Simulation summary

ordered Cd₀.₁₂₅Zn₀.₈₇₅O(112̄0) (P3m1) | r²SCAN | surface energy γ: 1.07 J/m2
La₂ZrS₅(110) (Pnma) | r²SCAN | surface energy γ: 0.73 J/m2
As₂S₅(001) (Fdd2) | r2SCAN+rVV10 (remark: may be polar) | surface energy γ: 0.29 J/m2
AlSiP₃(011) (Pnma) | r²SCAN | surface energy γ: 0.90 J/m2
Al₈SiO₁₄(001) (Pmc2₁) | r2SCAN+rVV10 (remark: may be polar) | surface energy γ: 1.64 J/m2
Th₅Pd₂(201) (C2/c) | r²SCAN | surface energy γ: 1.18 J/m2
HfGa2-type TiAl₂(116) | r²SCAN | surface energy γ: 1.63 J/m2
Sm₃Au₃Bi₄(111) (I4̄3d) | r²SCAN (remark: may be polar) | surface energy γ: 0.86 J/m2